Calculated properties

With r2SCAN+U, we obtain for Ca2AgNi2V3O12 (I41/acd) a modulus of elasticity in shear of 52 GPa and an elastic modulus (E) of 136 GPa.
Calculations on CuAgF5 (No. 15) (gap: HSE06, wavelength: 193, thickness: 500) with an independent-particle absorption spectrum (r2SCAN, shifted to HSE06's gap) yield a calculated absorption onset offset E_onset − E_g of 0.10 eV, a 193 nm refractive index of 1.12 and a birefringence (λ = 193 nm) of 0.474.
Calculations on ordered MgTe0.75S0.25 (No. 156) with r2SCAN+rVV10 yield a max. k_t² of 4.0 %, a largest d_33 over all crystal orientations of 10.8 pC/N, a piezoelectric coefficient e_33 along the direction of its maximum of 0.44 C m⁻², a max. clamped-film piezoelectric constant e31,f of 0.34 C m⁻², a largest g_33 over all crystal orientations of 144.1 mV m/N and a largest ratio of the squared effective piezoelectric coefficient e31,f to the absolute permittivity of 1.6 GPa.
With strained cells' stresses (r2SCAN+U), we obtain for Pd2Cu2O3 (No. 141) (temperature: 900, bands: hse06, carriers: electrons, doping: 19) a longitudinal elastic modulus (AMSET input) of 176 GPa.
With r2SCAN+rVV10, we obtain for Ge3TeSe2 (P-3m1) a modulus of elasticity in shear of 20 GPa and an elastic modulus (E) of 48 GPa.
With DFT-PBEsol, we obtain for Hf2CPo (No. 194) a modulus of elasticity in shear of 87 GPa and an elastic modulus (E) of 217 GPa.
Calculations on the (100) surface plane of Hf3LiN4 (No. 221) with DFT (r2SCAN) yield a specific surface energy of 1.49 J m-2.
Calculations on Ti2ScB4C (No. 166) (pair: Sc Ti) with a learned potential, in random cells that it relaxed and DFT didn't yield an E_ord (MLIP energies, cells relaxed with the MLIP and not DFT) of 30 meV/atom.
Calculations on Co4Ni4Pd (I4/mmm) with DFT (r2SCAN) yield a maximum on-site magnetic moment of 2.02 Bohr magnetons, a saturation magnetic polarisation J_s of 1.23 T, a modulus of the electron spin polarization P(E_F) of 70 % and an energetic preference for ferromagnetism over the lowest-lying alternative ordering of 103 meV per magnetic atom.
Calculations on Zr3GeO (No. 63) with linear response in r2SCAN yield an electron-phonon coupling constant λ of 0.35.
Calculations on the (111) surface plane of BeMn2B (No. 38) with DFT (r2SCAN) yield a specific surface energy of 2.32 J m-2.
With DFT (r2SCAN), we obtain for BaCaMgTe3 (R3m) a volume of 37.2 Å^3/atom.